First-principles data

Crystal, Space group, Case, Theory, Dilatation ΔV/V [%]
LaLuO3, P-3m1, at 6 GPa, DFT (PBE), -4.256
Mg2SnZnO4, I4mm, at 4 GPa, DFT (PBEsol), -3.864